Pt4PaTh in No. 107 by PBEsol -> resistivity at 300 K of a square wire 8 nm wide 23.0 μΩ cm
MoNbRbO6 in No. 76 by r2SCAN -> theoretical least direct gap 3.19 eV
Ga2Pt3Dy in No. 194 by r2SCAN, quasi-harmonic to first order -> mean linear thermal expansion at 300 K by r2SCAN 11.5 10⁻⁶/K, mean linear thermal expansion from 300 to 1000 K by r2SCAN 11.8 10⁻⁶/K, mean Grüneisen parameter at 300 K by r2SCAN 2.19, thermal pressure coefficient at 300 K by r2SCAN 5.18 MPa/K
CsGeBr2Cl in No. 63 by r2SCAN+rVV10 with independent particles and HSE06's gap, where absorption reaches 1 per μm (remark: by direct transitions alone, 0.19 eV above the indirect gap) -> photon energy at which absorption reaches 1 per μm 3.31 eV
BiLiCs2Br6 in No. 225, temperature: 300, bands: hse06, carriers: holes, doping: 19 by AMSET (r2SCAN's bands fitted to HSE06's, with spin-orbit coupling) -> mobility of holes at 300 K by AMSET 2 cm²/(V s), mobility of holes at 300 K by AMSET along the second-best axis 2 cm²/(V s), share of polar phonons in the pure crystal's scattering of holes at 300 K 99 %, rate at which polar phonons scatter holes in the pure crystal at 300 K 623.2 per ps, mobility with 10¹⁹ holes per cm³ at 300 K by AMSET 4 cm²/(V s), conductivity with 10¹⁹ holes per cm³ at 300 K by AMSET 6 S/cm
AlLaSi2 in No. 164 by r2SCAN -> energy of formation -0.6 eV/atom
La3SbO7 in No. 63 by r2SCAN -> net moment 0.0 μB/atom
IrNaB in No. 129 by r2SCAN -> density 8.15 g/cm³, cohesive energy 5.06 eV/atom, states at Fermi level 0.17 per eV per atom
Pd2AgAuH2 in Cmmm by r2SCAN -> net moment 0.0 μB/atom
CdMgCa2 in No. 225 by r2SCAN -> width of the hyperbolic range of photon energy 0.00 eV, chroma C* 7, lightness L* 78, redness a* -2, yellowness b* -7, least plasma energy over polarisations 5.76 eV
NiYSi2 in No. 63 by r2SCAN -> net moment 0.0 μB/atom
cubic NbBaO3 by HSE06 -> energy of formation -2.9 eV/atom
CaGeTe2 in No. 123 by r2SCAN+rVV10 -> density 5.20 g/cm³, cohesive energy 3.74 eV/atom
AlTlO2 in No. 155 by HSE06 -> theoretical least direct gap 3.77 eV
Ge2SiO7B in No. 1, gap: G0W0 by G₀W₀@r2SCAN -> theoretical least direct gap by G0W0, before the exciton 7.11 eV
Ir2Lu5 in No. 15 by r2SCAN+rVV10 -> spin polarisation of the current, negative for the minority spin 0.0 %, root-mean-square Fermi velocity 1.96 10⁵ m/s, lowest plasma frequency of any direction 1.45 eV, resistivity times mean free path 32.8 10⁻¹⁶ Ω m², resistivity times mean free path, along the best axis 28.6 10⁻¹⁶ Ω m², resistivity times mean free path, along the worst axis 46.2 10⁻¹⁶ Ω m²